Computed values

We ran HSE06 ΔSCF on r2SCAN+rVV10 geometries on an F atom (bonded to Xe) of intact adsorbed XeF2 on amorphous Al2O3 with 7.2 F atoms/nm² (coverage 0.90 per nm²) (remark: its lab check passed, but had no case like this; one small patch, and a learned potential made the glass; the surface is metastable, as it has a lower form; at best metastable, as a reacted form is lower; less sure, as electrons probably drifted into a level that the hole pulls down) and found that its F 1s XPS peak position on a binding-energy scale zeroed at the adsorbate-free surface's vacuum level and calibrated with one measured line is 692.24 eV.
When an F atom (bonded to Mo, and to Ru of the surface; F-Mo 1.98 Å, F-surface Ru 2.15 Å; one of 3 alike) of intact adsorbed MoF6 on Ru(0001) (clean surface) (coverage 0.99 per nm²) is calculated with RPBE ΔSCF on r2SCAN+rVV10 geometries (remark: its lab check passed, but had no case like this; at best metastable, as a reacted form is lower), the F 1s core-level binding energy (CLBE, Fermi-level reference, aligned to one measured peak) is 683.94 eV.
When a surface F atom (bonded to 2 Zn; 0.6 Å below the surface's top heavy atom; one of 4 alike) of fluorinated wurtzite ZnO(10-10), with 11.9 F per nm² is calculated with HSE06 ΔSCF on r2SCAN+rVV10 geometries (remark: its lab check passed, but had no case like this; the surface is metastable, as it has a lower form), the F 1s CEBE (vs. vacuum, calibrated to one measured line) is 691.16 eV.
We ran HSE06 ΔSCF on r2SCAN+rVV10 geometries on an F atom (bonded to C of the surface) of reacted XeF2 (split into Xe (with no bond to the surface), CH3F (with CH3 from the slab, with no bond to the surface) and F (on Si)) on a-SiO2 (4.1 Si-CH3/nm²) (coverage 0.69 per nm²) (remark: its lab check passed, but had no case like this; one small patch, and a learned potential made the glass; other products may be lower) and found that its F 1s XPS peak position on a binding-energy scale zeroed at the adsorbate-free surface's vacuum level and calibrated with one measured line is 691.30 eV.
We ran r2SCAN ΔSCF on r2SCAN+rVV10 geometries on an F atom (bonded to Hf; accepting an H bond from N; F-Hf 1.98 Å; one of 3 alike) of intact adsorbed HfF4 on amorphous Si3N4 with 4.3 NH2 and 4.3 NH per nm² (coverage 0.86 per nm²) (remark: its lab check passed, but had no case like this; one small patch, and a learned potential made the glass; the surface is metastable, as it has a lower form) and found that its F 1s XPS peak position on a binding-energy scale zeroed at the adsorbate-free surface's vacuum level and calibrated with one measured line is 688.41 eV.
When an F atom (in F3Si; bonded to Si, and to W of the surface; one of 2 alike) of reacted SiF4 (split into F3Si (on W) and F (on W)) on W(110) (clean surface) (coverage 0.88 per nm²) is calculated with RPBE ΔSCF on r2SCAN+rVV10 geometries (remark: its lab check passed, but had no case like this; other products may be lower), the F 1s core-level binding energy (CLBE, Fermi-level reference, aligned to one measured peak) is 685.71 eV.
When an F atom (bonded to Ti of the surface; one of 3 alike) of reacted NF3 (split into N (on N and Ti) and 3 × F (on Ti)) on bare TiN(100) (coverage 0.86 per nm²) is calculated with RPBE ΔSCF on r2SCAN+rVV10 geometries (remark: its lab check passed, but had no case like this; other products may be lower), the F 1s core-level binding energy (CLBE, Fermi-level reference, aligned to one measured peak) is 683.90 eV.
We ran RPBE ΔSCF on r2SCAN+rVV10 geometries on an F atom (bonded to C; one of 3 alike) of gaseous trifluoroiodomethane (CF3I) (isolated molecule) and found that its F 1s CEBE (vs. vacuum, calibrated to one measured line) is 694.35 eV and its ΔBE(F 1s) vs. F bonded to H in HF(g) is 0.04 eV.
We ran r2SCAN ΔSCF on r2SCAN+rVV10 geometries on an F atom (bonded to Si, and to Hf of the surface; one of 2 alike) of intact adsorbed SiF4 on monoclinic HfO2(-111) hydroxylated to 2.3 bridged and 2.3 terminal OH groups/nm² (coverage 0.76 per nm²) (remark: its lab check passed, but had no case like this) and found that its F 1s XPS peak position on a binding-energy scale zeroed at the adsorbate-free surface's vacuum level and calibrated with one measured line is 690.75 eV.
When an F atom (bonded to Si of the surface) of reacted BF3 (split into BF2 (on Si) and F (on Si)) on pristine NiSi(010) in the Pnma setting with b as the smallest lattice parameter (coverage 0.89 per nm²) is calculated with r2SCAN ΔSCF on r2SCAN+rVV10 geometries (remark: its lab check passed, but had no case like this; the thin slab distorts; the surface is metastable, as it has a lower form; other products may be lower), the F 1s core-level binding energy (CLBE, Fermi-level reference, aligned to one measured peak) is 685.02 eV.
We ran PBEsol ΔSCF on HSE06 geometries on an added F atom (bonded to 1 Si at 1.66 Å; 0.9 Å into the Si from the interface) at a regular Si-Si bond with added F (charge +1; 1.2 Å into the Si from the interface) in a stack of nitrided SiO2 layer on (001)-oriented Si (remark: atoms' shifts narrowly missed their lab check; one small model of the interface) and found that its XPS binding energy of F 1s from the silicon valence-band edge, calibrated to a single measured peak is 686.56 eV.
When an F atom (in F3S; bonded to S; F-S 1.55 Å; one of 2 alike) of reacted SF6 (split into F3S (on O) and 3 × F (on Mo)) on Mo(110)-(2×1)-O (θ = 1/2, 3-fold hollow sites) (coverage 0.89 per nm²) is calculated with r2SCAN ΔSCF on r2SCAN+rVV10 geometries (remark: its lab check passed, but had no case like this; other products may be lower), the F 1s core-level binding energy (CLBE, Fermi-level reference, aligned to one measured peak) is 687.35 eV.